Calculated properties

| Compound | System | Theory | Remark | Result |
|---|---|---|---|---|
| dissociation of adsorbed SiF3N(CH3)2 into adsorbed SiF2N(CH3)2 and F on Ni/Si-terminated NiSi(010) (b < a < c setting) | - | harmonic transition-state theory on rev-vdW-DF2 | this method missed its lab check on barriers | log10 of the forward rate constant in s⁻¹ (200 °C) 8.2; log10 of the forward rate constant in s⁻¹ (300 °C) 8.8; log10 of the forward rate constant in s⁻¹ (400 °C) 9.3; log10 of the backward rate constant in s⁻¹ (300 °C, per site at unit coverages) -0.6; log10 of the reaction probability per collision from the gas (300 °C) -4.4 |
| dissociation of adsorbed N2H4 into 2 adsorbed NH2 on Ru(0001) with 5.9 preadsorbed C2H5 per nm² | periodic surface cell of 1.02 square nanometres | harmonic transition-state theory on rev-vdW-DF2 | this method missed its lab check on clean surfaces' barriers | log10 of the forward rate constant in s⁻¹ (200 °C) 10.6; log10 of the forward rate constant in s⁻¹ (300 °C) 11.1; log10 of the forward rate constant in s⁻¹ (400 °C) 11.4; log10 of the backward rate constant in s⁻¹ (300 °C, per site at unit coverages) -2.5 |
| reaction Ti(N(CH3)2)4* + H* → Ti(N(CH3)2)3* + HN(CH3)2* on Si/Ti-terminated Ti5Si3(0001) | - | harmonic transition-state theory on r2SCAN+rVV10//rev-vdW-DF2 | the same calculation in rev-vdW-DF2 missed its lab check on barriers; run without spin, with rev-vdW-DF2's change with spin added; the program warned about an electronic state; an H atom lies under the surface at this top, so a lower path may exist; a much lower path may exist; only an estimate, as no saddle converged | log10 of the forward rate constant in s⁻¹ (200 °C, per site at unit coverages) -7.3; log10 of the forward rate constant in s⁻¹ (300 °C, per site at unit coverages) -3.6; log10 of the forward rate constant in s⁻¹ (400 °C, per site at unit coverages) -1.1; log10 of the backward rate constant in s⁻¹ (300 °C, per site at unit coverages) 1.0 |
| transfer of H from Ta(N(CH3)2)4(NH3)* to the surface, giving Ta(N(CH3)2)4(NH2)* and H*, on N-terminated ε-TaN(10-11) | - | harmonic transition-state theory on optB88-vdW//rev-vdW-DF2 | the same calculation in rev-vdW-DF2 missed its lab check on barriers | log10 of the forward rate constant in s⁻¹ (200 °C) 9.4; log10 of the forward rate constant in s⁻¹ (300 °C) 10.1; log10 of the forward rate constant in s⁻¹ (400 °C) 10.5; log10 of the backward rate constant in s⁻¹ (300 °C, per site at unit coverages) -6.0 |